Simulation summary

Within r2SCAN, Cl at the Σ5 (210)[001] symmetric tilt grain boundary in bcc Mo (1.13 solute atoms per nm²) (remark: this method missed its lab check) is found to have a solute segregation energy from its most stable site in bulk Mo to the most favourable segregation site (negative for exothermic segregation) of -2.71 eV.